aqueous HF + H3PO4 etch step that breaks the Si-N bond of the SiCN model cluster Si(CH3)3-NHSiH3, 3 further explicit waters, etchant at 1 mol/L, its parts already together, direct path with no adduct by PBE0-D3(BJ)/SMD//B3LYP-D4 (remark: this method missed its lab check; a lower path may exist; ωB97M-V's Si-N barriers are far below those from measured etch rates) -> ΔG‡(25 °C, largest rise from reactants or any earlier minimum) 39.7 kJ mol⁻¹, log10 of the per-bond transition state theory rate in s⁻¹ at 25 °C with 1 M preformed etchant complex 5.8
antipolar o-Hf0.5Zr0.5O2 (Pbca) with 6.25% Gd cation substitution compensated by 1.56% vacancies on the O sublattice, clamped to the polar phase's (001) plane at +2% biaxial strain, in its own lowest orientation, one quasi-random Hf15Zr15Gd2O63 cell by r2SCAN+rVV10 (remark: not checked against measurements) -> smallest of the three pseudocubic lattice parameters 4.956 Å, second-longest pseudocubic lattice parameter 5.159 Å, largest of the three pseudocubic cell lengths 5.374 Å
amorphous-phase GeSe2, reaction Ge-Se + H2O → Ge-OH + H-Se of one molecule with one Ge-Se bond, lowest found in a search over such bonds by PBE0-D3(BJ) on r2SCAN+rVV10 geometries (remark: the same calculation in r2SCAN+rVV10 missed its lab check on reaction energies; a learned potential made the glass) -> overall reaction energy from the free gas molecule and guest-free glass to the product (negative if downhill) -0.20 eV
cubic titanium(III) nitride (Fm-3m, No. 225), vacancy-mediated migration of La, on Ti's site, paired with a vacancy of Ti by PBEsol on r2SCAN geometries (remark: the same calculation in r2SCAN missed its lab check) -> extrinsic diffusion activation energy (fixed vacancy concentration) 3.37 eV
otherwise H-covered Ge(001)-2×1, reaction Ge2H6(g) → GeH3* + GeH3* (dissociative adsorption; GeH3 goes to the Ge atom and GeH3 to the Ga atom) at the two atoms of one dimer (bare Ge and bare Ga), 2.56 nm² cell by transition-state theory on r2SCAN+rVV10 (remark: this method missed its lab check on barriers) -> log10 of the reaction rate per free site in s⁻¹ from the gas at 1 Torr and 300 °C -0.3, log10 of the reaction rate per free site in s⁻¹ from the gas at 1 Torr and 400 °C 0.1, log10 of the reaction rate per free site in s⁻¹ from the gas at 1 Torr and 500 °C 0.4, log k (base 10, s⁻¹) referenced to the adsorbed state, T = 300 °C 6.4, log k (base 10, s⁻¹) referenced to the adsorbed state, T = 400 °C 7.4, log k (base 10, s⁻¹) referenced to the adsorbed state, T = 500 °C 8.1
O_i near the interfaces of HfO2 with a SiO2 interlayer on Si(001), 0.6 Å into the Si from interface 1, the upper (001) face of Si against SiO2, bonded to 2 Si at charge 0, bonded to 2 Si at charge -2, Fermi level at the VBM of Si, against O2 molecules by HSE06 hybrid DFT (remark: one site in one model; its rebonding leaves an atom further out short of a bond; not converged with the cell's size; its depth differs with its charge; not checked against measurements) -> formation energy (q = -1) -0.86 eV
a-GaZnO (Ga:Zn = 2:1), O vacancy (charge +2) by r2SCAN meta-GGA (remark: not checked against measurements; a learned potential made the glass; without the cell's charged background, about 0.2 eV higher per unit of positive charge; with the core hole its sign may differ; some sites include a lasting rearrangement of the glass) -> initial-state O 1s binding energy shift (averaged over O atoms within 4 Å of the defect, relative to the same atoms in the defect-free structure, mean of 34 sites) 0.18 eV, initial-state O 1s core-electron binding energy shift (ΔCEBE) from the same atoms in the defect-free host, averaged over O within 4 Å of the defect, minimum of 34 sites sampled -0.19 eV, O 1s core-level shift ΔEB in the initial-state approximation, averaged over all O within 4 Å of the defect and referenced to those atoms without the defect (highest value among 34 sites) 0.44 eV
Si dangling bond (backed by three C) with N in place of the Si near the interface of SiO2 on the polar faces of 4H-SiC (model 2), 0.8 Å into the 4H-SiC from interface 1, the Si face, (0001), of 4H-SiC against SiO2 by HSE06 hybrid DFT (remark: one site in one model) -> total spin moment in charge state +2 0.00 μ_B, d(N–C), shortest bond of the N atom, q = +2 1.458 Å, intrinsic atomic orbital charge, N atom, q = +2 0.11 e
Ge_i in amorphous ZrO2, charge +4, mean over cells by r2SCAN meta-GGA (remark: a learned potential made the glass; a saddle is unconfirmed) -> atoms-in-molecules charge of Ge at the migration TS 2.40 e, M_tot at the migration TS 0.0 μ_B, d_min(Ge–X), X = any atom, migration saddle point 1.73 Å, deformation energy of the glass at the diffusion transition state 10.40 eV
Ga vacancy near the interface of Si3N4 on polar Al0.25Ga0.75N, 0.7 Å into the Al0.25Ga0.75N from interface 1, the metal face, (0001), of Al0.25Ga0.75N against Si3N4, at a site bonded to 4 N by HSE06 hybrid DFT (remark: one site in one model) -> total spin moment in charge state -3 0.00 μ_B, R_min(N-N) across the vacancy (charge -3) 3.20 Å
silicon dangling bond backed by one germanium, one oxygen and one silicon atom near the interface of HfO2/SiO2 on Si0.5Ge0.5(001) strained to the silicon lattice, 0.7 Å into the Si0.5Ge0.5 from interface 1, the upper (001) face of Si0.5Ge0.5 against SiO2, total charge 0, reaction: among the atoms of Si• + H2S, a step that breaks Ge-Si, Hf-S and S-H and forms Si-H and Si-S by r2SCAN meta-GGA (remark: one path at one site in one model; a more direct path may be much lower; not checked against measurements) -> apparent activation energy relative to the separated neutral dangling bond and gas-phase H2S 0.91 eV
SiH4* → SiH3* + H* step on Ni/Si-terminated NiSi(111) carrying 1.3 preadsorbed N,N'-diisopropylacetamidinate (iPr-amd) ligands per nm², 1.54 nm² cell, iPr-amd: N,N'-diisopropylacetamidinate by harmonic transition-state theory on optB88-vdW//rev-vdW-DF2 (remark: the same calculation in rev-vdW-DF2 missed its lab check on clean surfaces' barriers; an adsorbed state may be short-lived; no saddle was found on the path) -> log10 of the forward rate constant in s⁻¹ at 200 °C 7.6, log10 of the forward rate constant in s⁻¹ at 300 °C 8.2, log10 of the forward rate constant in s⁻¹ at 400 °C 8.6
atomic I adsorbed on Si-terminated tetragonal MoSi2(112) precovered with 2.4 (CH3)3CN per nm², 1.65 nm² cell by RPBE//rev-vdW-DF2 (remark: the same calculation in rev-vdW-DF2 missed its lab check on clean surfaces) -> surface binding energy of the adsorbate, Eb (negative if bound) -1.73 eV
InGaZnO4 with an amorphous structure, Ga atom (bonded to 4 O; 3.59 Å from the defect) at an O vacancy (charge +2; the missing O was bonded to 1 In, 1 Ga and 2 Zn; nearest metals Zn at 2.2 Å, Zn at 2.4 Å, Ga at 2.5 Å, In at 2.6 Å and Ga at 3.5 Å) by r2SCAN meta-GGA (remark: such values missed their lab check; a learned potential made the glass) -> ⁷¹Ga C_Q 16.6 MHz, electric-field-gradient (EFG) asymmetry η 0.42
Si/Ti-terminated TiSi(210) with P at the transition state for inward diffusion, axes b < c < a, 1.0 P atoms/nm², between its most stable site on the surface and that up to 2.15 Å deep by rev-vdW-DF2 (remark: the saddle leads to a state with a displaced host atom) -> height h of P above the top atoms of the bare surface -1.59 Å, minimum P–Ti interatomic distance 2.26 Å, minimum P–Si interatomic distance 2.47 Å, P Bader charge -1.32 e
reaction PtO(MeCp)* → PtO* + (MeCp)* on Pt(111) by harmonic transition-state theory on optB88-vdW//rev-vdW-DF2 (remark: the same calculation in rev-vdW-DF2 missed its lab check on barriers; an adsorbate's ring lies on the surface, and has nearly left its metal; the barrier may be far too high, as the path may not begin at the reactant's lowest pose) -> log10 of the forward rate constant in s⁻¹ at 200 °C 6.7, log10 of the forward rate constant in s⁻¹ at 300 °C 7.9, log10 of the forward rate constant in s⁻¹ at 400 °C 8.8
clean Pd(111), ordered monolayer of the thiol C4H10S (R-SH → RS* + ½ H2, R = butyl), 3.81 molecules per nm², 1 per cell by BEEF-vdW on rev-vdW-DF2 geometries (remark: this kind of calculation missed its lab check; r2SCAN+rVV10's magnetism here may be an artefact; such changes were mostly too negative) -> overlayer-induced change in work function ΔW -1.41 eV
AlN(0001) bearing 0.75 F per topmost Al, etch step *AlF2 + *N + HF(g) + H2O(g) → *AlF2-F + *N-H + H2O(g) (HF splitting its H-F bond over AlF2 and N, with H2O as the proton's relay), 1.00 nm² cell by r2SCAN+rVV10 (remark: one edge is a state of the slab's back; the polar slab has an unscreened field) -> highest occupied level of the slab relative to the vacuum level before reaction -8.38 eV, position of the slab's lowest empty level prior to reaction, with the vacuum level set to zero -4.91 eV
grain-boundary diffusion of Si along the Σ11 (332)[1-10] symmetric tilt boundary of fcc Al by r2SCAN meta-GGA (remark: this method missed its lab check) -> Ea along [1-10], with any defect formation energy included 0.73 eV, Ea along [11-3], with any defect formation energy included 1.34 eV, activation energy difference relative to bulk diffusion, along the easiest direction -0.62 eV, activation energy of the triple product sδD_gb minus that of bulk diffusion (easiest direction) -0.92 eV
reaction RuCp2(g) + 5 N2H4(g) → Ru(s) + 10 HCN(g) + 10 H2(g) by r2SCAN+rVV10//rev-vdW-DF2 (remark: this method missed its lab check, putting depositions too far uphill) -> reaction free energy at 200 °C with each gas at 1 bar -0.17 eV
(Ga, Mo) co-doped rutile TiO2 with 2 Ga and 1 Mo on Ti sites in 16 formula units, lowest arrangement found, stress-free, space group Cm, the ideal rutile cell's axes a ≤ b by PBEsol on r2SCAN+rVV10 geometries (remark: not checked against measurements) -> mean Z*aa(Ti) 5.95 e, mean Ti BEC along b 5.95 e, mean Ti Born charge Z* parallel to the c axis 7.42 e, mean Z*aa(Ga) 3.95 e, mean Ga BEC along b 3.95 e, mean Ga Born charge Z* parallel to the c axis 3.99 e
cubic tungsten mononitride (Pm-3m, No. 221), Ar interstitial migration, at rest Ar takes a site of N and pushes that atom out, at the highest saddle for diffusion in three dimensions, Ar next to 6 N and 5 W, host N displaced off the lattice sites by r2SCAN meta-GGA -> ħω_min of the three Ar normal modes (frozen host) 36 meV, Ar vibrational energy ħω (middle of three modes, frozen host lattice) 46 meV, highest vibrational mode energy ħω of Ar (host atoms fixed) 50 meV
O vacancy near the interface of SiO2 on polar Al0.25Ga0.75N surfaces, 3.0 Å into the amorphous SiO2 from interface 1, the metal face, (0001), of Al0.25Ga0.75N against SiO2, total charge 0, reaction: Si-Si + H2 → Si-H + H-Si by HISS (remark: one path at one site in one model; an end point may not be fully relaxed; not checked against measurements) -> Ea (forward) 0.64 eV, ETS − EFS 2.18 eV, energy difference between final and initial states, E_f − Ei -1.54 eV
amorphous Ga-Zn oxide (Ga:Zn = 5:1), mean spectrum of 8 random O atoms, defect-free, quenched sample 3, 1 eV broadening, energy scale calibrated to ZnO's measured peak by r2SCAN with half a core hole (remark: not checked against measurements; a learned potential made the glass) -> oxygen K-shell absorption cross-section σ at the spectrum's only peak 1.12 Mb